First-principles data

DFT (PBE) run on PbSnSe₂ (R3̄m) finished: volume = 28.8 Å³ per atom
DFT (PBE) run on LaIr₃Si₂ (P6/mmm) finished: density = 12.54 g/cm³, mean distance to the nearest neighbour = 2.599 Å, lattice constant a = 5.649 Å, lattice constant c = 3.700 Å, mean distance from the Ir site to its 4 nearest neighbours = 2.466 Å
DFT (r2SCAN) run on HfNbGe₄ (F222) finished: density of states within about 0.2 eV of the Fermi level = 0.299 states/eV per atom
SevenNet-l3i5 (machine-learned potential) run on Zn₄S₃Se (P3m1) finished: volume = 21.1 Å³ per atom
SCAN run on TiCd (Pm3̄m) (remark: doubtful: it includes the strain energy of another functional's geometry) finished: energy relative to the P4/nmm structure = 92.07 meV/atom
r²SCAN+rVV10 run on Ni₂STe (R3m), -3.6% biaxial strain parallel to (0001) finished: density of states within about 0.2 eV of the Fermi level = 0.510 states/eV per atom, mean Fermi velocity = 5.957 10⁵ m/s
MACE-MPA-0 (machine-learned potential) run on RuCo₂PdSi₈ (P4/mmm) finished: formation energy = -0.37 eV per atom
DFT (PBEsol) run on Sn₅SeTe₄ (R3̄m), -0.5% biaxial strain parallel to (0001) finished: volume = 29.9 Å³ per atom
DFT (PBEsol) run on ScY₂GaN₄ (Cm), under 7.5 GPa pressure finished: volume = 13.9 Å³ per atom
MACE-MPA-0 (machine-learned potential) run on CoNi3Si4 (R3), +2% biaxial strain in the (0001) plane finished: energy relative to the unstrained cell = 7.974 meV/atom, mean in-plane stress, positive in tension = 5.559 GPa
DFT (PBEsol) run on ScAl₂B₅P₈ (Cm) finished: formation energy = -0.20 eV per atom
MACE-MPA-0+D3(BJ) (machine-learned potential) run on MgScGaO₄ (R3m), ε_[0001] = +1%, uniaxial finished: energy relative to the unstrained cell = 0.627 meV/atom, uniaxial stress, positive in tension = 1.774 GPa
PET-MAD-S 1.6 (machine-learned potential) run on HgZnSe₂ (P3m1) finished: formation energy = -0.53 eV per atom
HSE06@PBE run on PbF2 (P41212) finished: calculated smallest direct gap = 5.495 eV; vs expt.: PbF2 (CaF2 type, Fm-3m): band gap = 5.0 eV (approximate)
DFT (PBE) run on spinel CoRh₂O₄ (remark: doubtful: it includes the strain energy of another functional's geometry) finished: formation energy = -0.71 eV per atom
DFT (PBEsol) run on HfZrTaN₃ (P3̄m1) (remark: doubtful: it includes the strain energy of another functional's geometry) finished: formation energy = -1.78 eV per atom